Computed values

Pb16FeZr15O48 (P1) | HSE06 | calculated energy band gap: 1.71 eV
spinel cobalt manganite | HSE06 | calculated energy band gap: 1.74 eV
TbTiGe (I4/mmm) | r2SCAN (remark: 4f levels left out) | calculated energy band gap: 0.00 eV
HoGaGe (P63/mmc) | r2SCAN (remark: 4f levels left out) | calculated energy band gap: 0.00 eV
tetragonal In3Os (P4_2/mnm, #136) | HSE06 | calculated energy band gap: 0.79 eV
tetragonal AuBi2PrO4 (P4/mmm, #123) | r²SCAN+rVV10 (remark: 4f levels left out) | calculated energy band gap: 1.31 eV
triclinic ReW7Y16O48 (P1, #1) | r2SCAN | calculated energy band gap: 0.59 eV
rhombohedral InZnAsTe (R3m, #160) | HSE06 | calculated energy band gap: 1.02 eV
PX-phase lead titanate | DD-r²SCANH with spin-orbit coupling | calculated energy band gap: 3.99 eV
triclinic SnZn8Cd7Te12Se4 (P1, #1), start: r²SCAN | GW (G₀W₀@r²SCAN) | calculated energy band gap: 1.25 eV
monoclinic Ga2Cd2Se5 (P2_1, #4) | HSE06 | calculated energy band gap: 2.19 eV
monoclinic Lu7Y8RuO32 (Cm, #8) | r2SCAN | calculated energy band gap: 1.45 eV